DFT results

When the reaction Si-O + H2 → Si-H + H-O of one molecule with one Si-O bond in La2Si2O7 (amorphous) (reaction at Si in 4-fold O coordination, cleaving a representative 1.63 Å bond to O that is linked to 1 Si and 2 La at 103° and 134° to the cleaved bond) is calculated with transition-state theory on r2SCAN+rVV10 (remark: not checked against measurements; a learned potential made the glass; other bonds change too; the search is unsure in glasses with a metal; the highest of 2 saddles; includes the molecule's move from another atom, where it may react more easily; no tunnelling or back reaction), the base-10 logarithm of the unimolecular rate constant in s⁻¹ for reaction of the pre-reactive complex at 400 °C is -3.6 and the base-10 logarithm of the unimolecular rate constant in s⁻¹ for reaction of the pre-reactive complex at 900 °C is 3.3. We ran r2SCAN+rVV10 + harmonic transition-state theory on rescaled rev-vdW-DF2 geometries and vibrations on H in-diffusion at the Si-terminated (021) surface of C49-TiSi2 (axes a < c < b, the most weakly bound atom of an adsorbed layer of 9.8 H atoms/nm² (8 per cell), with the others left on the surface, from its most stable site on the surface to that up to 2.37 Å deep, no tunneling) (remark: not checked against measurements; the real surface would probably be partly covered by its own adatoms) and found that its log₁₀(k/s⁻¹) at 200 °C is 0.9, its log₁₀(k/s⁻¹) at 300 °C is 3.0 and its log₁₀(k/s⁻¹) at 400 °C is 4.5.